DFT results

Calculations on ordered Sn₁.₅Ge₁.₅N₄ (No. 6) with SevenNet-l3i5+D3(BJ) (machine-learned potential) (remark: without LO-TO splitting) yield a top optical phonon of 836 cm⁻¹.
Calculations on ordered Sn₀.₅Ge₀.₂₅Si₀.₂₅ (No. 25) with PET-MAD-S 1.6 (machine-learned potential) (remark: without LO-TO splitting) yield a top optical phonon of 338 cm⁻¹.